When the etch step CHF3(g) → CF2 (near the surface, with no covalent bond to it) + F (on 1 Sn) + H (on 1 O) (CHF3 breaking its C-F bond) on clean rutile SnO2(110) surface (simulation cell of 1.29 nm²) is calculated with r²SCAN+rVV10 (remark: sensitive to the slab's thickness; charges from the smooth valence density), the net atomic charge of the reacting Sn in the TS from Bader analysis is 2.60 e, the net atomic charge of the reacting O in the TS from Bader analysis is -1.27 e, the net atomic charge of the reacting C in the TS from Bader analysis is 1.44 e and the net atomic charge of the reacting F in the TS from Bader analysis is -0.69 e.
When the etch step (*N)2(*NH)SnF + H2O(g) → (*N)2SnF(OH)···*NH2 (H2O adding across the Sn-N back bond (to *NH); Sn in place of the reacting Si atom) on β-Si3N4(0001) with 6.0 × 10¹⁴ NH2/cm² and 6.0 × 10¹⁴ NH/cm² (simulation cell of 1.50 nm²) is calculated with r²SCAN+rVV10 (remark: charges from the smooth valence density), the net atomic charge of the reacting Sn in the TS from Bader analysis is 2.34 e, the net atomic charge of the reacting N in the TS from Bader analysis is -1.75 e, the net atomic charge of the reacting O in the TS from Bader analysis is -1.30 e and the net atomic charge of the reacting H in the TS from Bader analysis is 0.58 e.
We ran r²SCAN+rVV10 on the etch step (*O)3Sn(OH) + HF(g) + H2O(g) → (*O)3SnF + H2O(g) + H2O(g) (HF replacing OH, with H2O as the proton's relay; Sn in place of the reacting Si atom) on α-cristobalite SiO2(101) slab terminated by 4.9 single Si–OH groups per nm² of surface (simulation cell of 1.63 nm²) (remark: the saddle covers only a later part of the step; charges from the smooth valence density) and found that its net atomic charge of the reacting Sn in the TS from Bader analysis is 2.56 e and its net atomic charge of the reacting F in the TS from Bader analysis is -0.71 e.
We ran r²SCAN+rVV10 on the ligand transfer F* + TiCl4 → Cl* + TiFCl3, which hands Cl to a top Sn atom (originally bonded to 6 F) on SnF4(001) (surface area of 1.65 nm² per cell) and found that its TS Bader partial charge on the reacting Sn atom is 2.83 e, its TS Bader partial charge on the reacting F atom is -0.72 e, its TS Bader partial charge on the reacting Ti atom is 2.07 e and its TS Bader partial charge on the reacting Cl atom is -0.56 e.